DFT results

- InTi6S8 (P-6): DFT-r2SCAN magnetic moment 0.00 μ_B/atom
- KVMoF6 (P4mm): r2SCAN+U+rVV10 site magnetic moment (max.) 2.23 Bohr magnetons, magnetic polarization J 0.00 T, E(lowest non-FM order) − E(FM) -53.3 meV per magnetic atom